DFT results

wurtzite AlN (P63mc), H in an interstitial position, charge -1, no free-carrier scattering, averaged over directions by PBEsol (partly with r²SCAN force constants) + T-matrix and Boltzmann transport (remark: the same calculation in r2SCAN missed its lab check on dopants that give free carriers; the defect's scattering is probably a little low) -> critical defect concentration for a 10% drop in κL at 300 K 3.2e+19 cm⁻³, critical defect concentration for a 50% drop in κL at 300 K 4.4e+20 cm⁻³
β-Si3N4 (P63/m), Mg replacing Si, charge -2, no free-carrier scattering, averaged over directions by HSE06 (partly with r²SCAN force constants) + T-matrix and Boltzmann transport (remark: the same calculation in r2SCAN missed its lab check on dopants that give free carriers; the defect's scattering is probably a little low; this method makes the pure crystal's conductivity far too high; a defect's relative effect may be much too large) -> critical defect concentration for a 10% drop in κL at 300 K 7.2e+18 cm⁻³, critical defect concentration for a 50% drop in κL at 300 K 1.1e+20 cm⁻³